First-principles data

We ran r²SCAN on Zr5Ir3B (P63/mcm, hexagonal) and found that its density is 10.87 g/cm³, its energy above competing phases is 144 meV/atom, its cohesive energy is 6.97 eV/atom and its states at Fermi level is 1.01 per eV per atom.

We ran HSEsol on NaCuS (Pnma, orthorhombic) and found that its magnetic moment is 0.00 μB/atom.

We ran the RPA on the volume (on PBEsol's orbitals) on Cs2CdSnPo4 (I-42m, tetragonal) and found that its volume by the RPA is 40.96 Å³ per atom.

We ran r²SCAN on fcc LaH3 and found that its shear modulus is 33 GPa and its Young's modulus is 87 GPa.